## gas-phase reaction MoO2(iPr-amd)2 + H2 → MoO2H(iPr-amd) + HiPr-amd, iPr-amd: N,N'-diisopropylacetamidinato
ωB97M(2)//PBE0-D3(BJ) results
remark: not checked against measurements
reaction enthalpy change, ΔH_rxn (298 K): 89.3 kJ/mol

## homogeneous gas reaction in which Rh(CH2CHCH2)(CO)2 and AlCl3 swap ligands to yield RhCl(CO)2 and Al(CH2CHCH2)Cl2
CCSD(T)//ωB97X-D3(BJ) results
remark: not checked against measurements
enthalpy change from reactants to products at 298 K: 179.0 kJ/mol

## gas-phase reaction Si(nPr)(OMe)3 → SiH(OMe)3 + propene
PBE0-D3(BJ) results
remark: not checked against measurements
reaction enthalpy change, ΔH_rxn (298 K): 136.8 kJ/mol
ΔS(298 K, 1 bar) for the reaction: 177 J/(mol K)

## gas-phase reaction Ru(CO)4 → Ru(CO)3 + CO
r²SCAN-D4//PBE0-D3(BJ) results
remark: not checked against measurements
molar enthalpy of reaction at 298 K: 184.9 kJ/mol